interstitial H near the interface of fully strained Si0.5Ge0.5 on Si(001), 1.4 Å into the Si from interface 1, bonded to 2 Si at charge +1, bonded to 1 Si at charge -1 / hybrid DFT (HSE06) (remark: one site in one model; one charge is only metastable; this method missed its lab check) / Fermi level position above the Si0.5Ge0.5 VBM where the stable charge state changes between 0 and -1 -0.04 eV / depth of the (0/-1) level below the Si0.5Ge0.5 conduction band minimum 0.77 eV / 0/-1 trap level above the silicon valence band edge 0.47 eV / E_C − E_t (0/-1, Si) 0.65 eV
Ir(111) surface with a 1/4 ML (2×2) oxygen overlayer in fcc hollow sites, Si atom (bonded to 4 C) of intact adsorbed SiMe4, coverage 0.98 per nm² / r2SCAN ΔSCF on r2SCAN+rVV10 geometries (remark: not checked against measurements) / core-level Si 2p3/2 binding-energy shift (relative to Si bonded to 4 C in gaseous SiMe4, after adding the adsorbate-free surface's work function) -0.38 eV / initial-state part of the Si 2p3/2 shift (relative to Si bonded to 4 C in gaseous SiMe4, after adding the adsorbate-free surface's work function) 1.22 eV / final-state (screening) part of the Si 2p3/2 shift (relative to Si bonded to 4 C in gaseous SiMe4, after adding the adsorbate-free surface's work function) -1.60 eV